* PbZrO3 [P21/m], +2.4% uniaxial strain along [010]: DFT-HSE06 first-shell Pb bond distance (max.) 2.338 Å, mean transverse normal strain -0.533 %
* PbNb6S16 [Amm2]: DFT-r2SCAN first-shell Pb bond distance (max.) 3.369 Å